We ran r2SCAN on Co in an interstitial position (Co(i)) in CuAg (P4/nmm) (remark: with one Cu atom pushed out of its site, sensitive to the k-mesh, with the framework broken) and found that its binding energy of a single interstitial Co atom is -2.63 eV.
When Co in an interstitial position (Co(i)) in Pd6B (C2/c) is calculated with r2SCAN, the binding energy of a single interstitial Co atom is -2.36 eV, the relaxation volume of one Co interstitial is 18.9 Å^3 and the change in total cell magnetisation on addition of one cobalt atom is 3.66 μB.
We ran r2SCAN on interstitial Co in columbite-type MgV2O6 (Pbcn) and found that its binding energy of a single interstitial Co atom is -0.17 eV, its relaxation volume of one Co interstitial is 9.4 Å^3 and its change in total cell magnetisation on addition of one cobalt atom is 3 μB.
We ran PBEsol on Co in an interstitial position (Co(i)) in Hf2GaC (P63/mmc) and found that its binding energy of a single interstitial Co atom is -0.06 eV, its relaxation volume of one Co interstitial is 3.0 Å^3 and its change in total cell magnetisation on addition of one cobalt atom is 0.00 μB.
When interstitial Co in Zr5N2 (C2/c) is calculated with r2SCAN, the binding energy of a single interstitial Co atom is -0.92 eV, the relaxation volume of one Co interstitial is 11.1 Å^3 and the change in total cell magnetisation on addition of one cobalt atom is 0.00 μB.
When Co in an interstitial position (Co(i)) in Ta2NbC2 (C2/c) is calculated with r2SCAN, the binding energy of a single interstitial Co atom is -2.85 eV, the relaxation volume of one Co interstitial is 12.1 Å^3 and the change in total cell magnetisation on addition of one cobalt atom is 0.00 μB.
We ran OFR2 on Co in an interstitial position (Co(i)) in Hf2CN (R-3m) and found that its binding energy of a single interstitial Co atom is -5.23 eV, its relaxation volume of one Co interstitial is 14.7 Å^3 and its change in total cell magnetisation on addition of one cobalt atom is 0.00 μB.
We ran r2SCAN on a Co self-interstitial (Co(i)) in FeCo4Ga (C2/m) and found that its binding energy of a single interstitial Co atom is -4.09 eV, its relaxation volume of one Co interstitial is 19.8 Å^3 and its change in total cell magnetisation on addition of one cobalt atom is 1.86 μB.